Simulation summary

## amorphous Al2O3 on amorphous SiO2, Al atom (bonded to 4 O at 1.68 to 1.89 Å; 1.9 Å from the defect's centre; 0.9 Å into the amorphous Al2O3 from the interface) at an O vacancy (charge +2; 1.2 Å into the amorphous Al2O3 from the interface) in a stack
HSE06 results
remark: one small model of the interface; includes a wider rearrangement of the stack
ground-state IAO charge of Al: 1.38 e